First-principles data

crystal  system  functional  mean Born effective charge of O (perpendicular to c) [e]  mean Born effective charge of O (along c) [e]
wurtzite GaN with Be on 8.33% of the cation sites and O on 8.33% of the anion sites  stress-free, one quasi-random Ga44Be4N44O4 cell  r2SCAN+rVV10  -2.47  -2.65
Na and Ga co-doped wurtzite ZnO (8.33% and 8.33% of cation sites, respectively)  fully relaxed Zn40Na4Ga4O48 supercell, one special quasi-random structure  r2SCAN+rVV10  -2.04  -2.07
wurtzite Zn0.67Mg0.33O with Be on 16.7% of the cation sites  stress-free, one quasi-random Zn24Mg16Be8O48 cell  r2SCAN+rVV10  -1.94  -2.00
Na and Y co-doped wurtzite ZnO (8.33% and 8.33% of cation sites, respectively)  fully relaxed Zn40Na4Y4O48 supercell, one special quasi-random structure  r2SCAN+rVV10  -2.09  -2.13
Na and Al co-doped wurtzite ZnO (8.33% and 8.33% of cation sites, respectively)  fully relaxed Zn40Na4Al4O48 supercell, one special quasi-random structure  r2SCAN+rVV10  -2.02  -2.06